[HISS] AsLaRu2Si (I4mm): lowest optical phonon at the zone centre (negative if imaginary) = 124.8 cm⁻¹
[LDA] AtBiS (P2_1/m), uniaxial strain ∥ [100]: +4.5%: lowest optical phonon at the zone centre (negative if imaginary) = 33.87 cm⁻¹
[HSE06] CuPd2Zn (C2/m): lowest optical phonon at the zone centre (negative if imaginary) = 110.8 cm⁻¹
[r²SCAN+D3(BJ)] SrZnAsI (R-3m), on the lattice of CaZnAsI: lowest optical phonon at the zone centre (negative if imaginary) = 30.69 cm⁻¹
[r²SCAN+D3(BJ)] strontium hafnate (C2/m): lowest optical phonon at the zone centre (negative if imaginary) = 92.87 cm⁻¹, mean electronic relative permittivity = 3.653, long-wavelength refractive index (mean over directions) = 1.911
[SevenNet-l3i5 (machine-learned potential)] NiV (P2_1/m), uniaxially strained by +1.6% along [010], zero transverse strain: lowest optical phonon at the zone centre (negative if imaginary) = 98.59 cm⁻¹
[r²SCAN] CuOTeY (P4/nmm), P = 5 GPa: lowest optical phonon at the zone centre (negative if imaginary) = 60.35 cm⁻¹
[PBEsol] stannite Cu2CdSnS4 (I-42m): lowest optical phonon at the zone centre (negative if imaginary) = 59.64 cm⁻¹
[HSE06] AgAsTe2Y2 (I-4m2), keeping the AgIn2AsTe2 lattice: lowest optical phonon at the zone centre (negative if imaginary) = -29.54 cm⁻¹
[r²SCAN] AuClRb2 (Cmcm): lowest optical phonon at the zone centre (negative if imaginary) = 23.47 cm⁻¹
[r²SCAN] half-Heusler GeHfPt (F-43m), uniaxial strain ∥ [001]: +3.6%: lowest optical phonon at the zone centre (negative if imaginary) = 157.8 cm⁻¹, mean lattice thermal conductivity at 300 K = 16.27 W/(m K), lattice thermal conductivity across the c axis at 300 K = 16.51 W/(m K), lattice thermal conductivity along the c axis at 300 K = 15.79 W/(m K), mean lattice thermal conductivity at 300 K with a single isotope of each element = 16.81 W/(m K)
[PET-OMat-S (machine-learned potential)] CoGe4Hf2TiV4 (Amm2), P = 5 GPa: lowest optical phonon at the zone centre (negative if imaginary) = 65.09 cm⁻¹
[PBEsol] CuF6Mo (R-3): lowest optical phonon at the zone centre (negative if imaginary) = 95.03 cm⁻¹
[rVV10] ZrTi3S8 (R-3m): lowest optical phonon at the zone centre (negative if imaginary) = -117.4 cm⁻¹
[PET-OMat-S (machine-learned potential)] orthorhombic copper germanium selenide, under biaxial strain of -1% in the (010) plane: lowest optical phonon at the zone centre (negative if imaginary) = 50.72 cm⁻¹
[r²SCAN] rock-salt indium nitride (Fm-3m), uniaxial strain ∥ [110]: +1.5%: lowest optical phonon at the zone centre (negative if imaginary) = 255.2 cm⁻¹